Calculated properties

compound & symmetry & functional & mean electron effective mass [electron masses] \\
\hline
CaMg2PBi & P3m1 & r2SCAN & 0.38 \\